Simulation summary

methylated amorphous SiO2 (a model of SiOCH), with 2.8 Si-CH3 and 1.4 OH per nm², reaction O-H* + TiI4 → O-TiI3* + HI, 1.45 nm² cell, gas at 10 Pa by transition-state theory on ωB97M-V//r²SCAN+rVV10 (remark: r2SCAN+rVV10 missed its lab check on sticking probabilities; one patch of a glass that a learned potential made; the slab may have a lower form) => base-10 logarithm of the per-site net rate in s⁻¹ at 150 °C, assuming no competing reactions 0.6, base-10 logarithm of the per-site net rate in s⁻¹ at 250 °C, assuming no competing reactions 0.3, base-10 logarithm of the per-site net rate in s⁻¹ at 350 °C, assuming no competing reactions 0.0, base-10 logarithm of the per-site net rate in s⁻¹ at 450 °C, assuming no competing reactions -0.1